First-principles data

HSE06 run on NbPtCu, (11-20) film, ~9 Å thick, outermost Cu replaced by Li finished: density of states within about 0.2 eV of the Fermi level = 0.725 states/eV per atom
r2SCAN run on Sc2Pt4AlSi in Amm2 finished: formation energy = -1.23 eV per atom
HISS run on Ag14GaGe in Amm2 finished: density of states within about 0.4 eV of the Fermi level = 0.237 states/eV per atom
PET-MAD-S 1.6 (machine-learned potential) run on In12GaSn3 in P4/mmm, neutral point defect V_Sn (site 2 of 2), 32-atom host supercell, chemical potentials taken from the elemental phases finished: formation energy = -0.11 eV
PBEsol run on SrCaPd4Sn2 in P-6m2, In substituting for Sn, 1 in 8 finished: substitution energy = 0.34 eV
r2SCAN run on CuMoO4 in Cmcm, neutral point defect O_i, 36-atom host supercell, chemical potentials taken from the elemental phases finished: formation energy = 1.48 eV
MACE-MPA-0 (machine-learned potential) run on TiCo6Si6 in P6/mmm finished: bulk modulus = 196 GPa
PBEsol run on CaYRh2 in P4/mmm finished: lowest optical phonon at the zone centre (negative if imaginary) = 113.3 cm⁻¹
HSE06+D3(BJ) run on AuAsS4 in P-1 finished: calculated widest gap near the Fermi level = 1.925 eV, calculated gap between filled and empty levels = 1.925 eV
SCAN+rVV10 run on BaPt2GeBi(100) slab in P21/m, 9.5 Å thick film finished: density of states within about 0.2 eV of the Fermi level = 0.485 states/eV per atom
MGGAC run on MgRh2Si in Cmcm finished: density of states within about 0.2 eV of the Fermi level = 0.447 states/eV per atom
rev-vdW-DF2 run on Hf2Sn2PtSe10 in Cm, sheet, 2 monolayers finished: electron affinity = 5.09 eV
PET-OMAD-S (machine-learned potential) run on CaRhSi in P4/nmm, (100) surface, 4.1 Å film finished: surface energy = 1.22 J/m²
PBEsol run on MgCrFe2B4 in Pmmm, C substituting for B (3-fold site), 1 in 16 finished: density of states within about 0.4 eV of the Fermi level = 0.499 states/eV per atom, spin polarisation near the Fermi level = -4.66 %, net spin moment of the cell = 8.241 μB, largest spin moment on one atom = 1.096 μB
optPBE-vdW run on Cu2FeSnS4 in P-42m, neutral point defect V_Fe, 32 atoms per supercell finished: density of states within about 0.4 eV of the Fermi level = 0.478 states/eV per atom, spin polarisation near the Fermi level = -11.83 %, net spin moment of the cell = 4.463 μB, largest spin moment on one atom = 3.106 μB
HSE06 run on SrMg2PtGe in I4mm, neutral point defect Pt_i, 25 atoms per supercell finished: density of states within about 0.4 eV of the Fermi level = 0.361 states/eV per atom
PBEsol run on CsCuF3(101) slab in P4/mbm, 6.7 Å thick film (remark: doubtful) finished: electron affinity = 5.25 eV
vdW-DF3-opt2 run on Nb3WPt2Al6 in R3m finished: formation energy = -0.57 eV per atom
r2SCAN+SOC run on Ca2PdNi3As4 in P-4m2, Au substituting for Pd, 1 in 4 (remark: doubtful: it includes the strain energy of another functional's geometry) finished: substitution energy = 0.73 eV
SOGGA run on MgBiO3 in R-3, neutral Li interstitial, 70-atom cell, from the pure elements (remark: doubtful: it includes the strain energy of another functional's geometry) finished: formation energy = -1.77 eV
r2SCAN run on ordered In0.5Al0.375Ga0.125S0.75Se0.25, sheet finished: mean distance to the nearest neighbour = 2.361 Å, height between the outermost atoms = 5.052 Å, lattice constant a = 7.517 Å, lattice constant b = 13.06 Å, mean distance from Ga to its 4 nearest neighbours = 2.417 Å, mean distance from Al to its 4 nearest neighbours = 2.428 Å
r2SCAN run on ZrTiMoPd in F-43m finished: volume = 16.9 Å³ per atom
PBEsol run on Sr2CoNbO6 in Fm-3m, Sn substituting for Co, 1 in 4 (remark: doubtful) finished: largest spin moment on one atom = 0.266 μB
rVV10 run on GaS2 in P-1 (remark: doubtful: it relaxed to a cell whose proportions differ from the given one's by over 8%) finished: formation energy = -0.57 eV per atom
MGGAC run on Sc2Ag2HfZrS8 in C2/m finished: mean electron effective mass = 0.47 electron masses
PBEsol run on ordered Zr0.5Ti0.5N(001) slab in I41/amd, 8.8 Å thick film finished: surface energy = 1.57 J/m²
r2SCAN run on RbCl in R3m, point defect S_Cl (site 2 of 2), doped with 12.5% sulfur finished: net spin moment of the cell = 1 μB
HSE06 run on VRuRhZn in F-43m, point defect Ti_V, site fraction 1/8 finished: density of states within about 0.4 eV of the Fermi level = 0.127 states/eV per atom
PBEsol run on LaMnRuC2 in I-4m2, neutral Mn vacancy, 25-atom cell finished: density of states within about 0.4 eV of the Fermi level = 0.560 states/eV per atom, net spin moment of the cell = 0.001 μB, largest spin moment on one atom = 0.000 μB, spin polarisation near the Fermi level = -9.17 %
MACE-MPA-0 (machine-learned potential) run on ordered Cd0.25Hg0.5Zn0.25S(11-20) slab in P3m1, 4.0 Å thick film finished: surface energy = 0.15 J/m²
r2SCAN run on Ti2As(001) slab in Pnma, 8.1 Å thick film finished: surface energy = 1.85 J/m²
r2SCAN run on ordered Hf0.5Zr0.5Ta2AlC4 in P1 finished: density of states within about 0.4 eV of the Fermi level = 0.171 states/eV per atom, energy of mixing from HfTa2AlC4 and ZrTa2AlC4 in the P1 structure = 0.188 meV/atom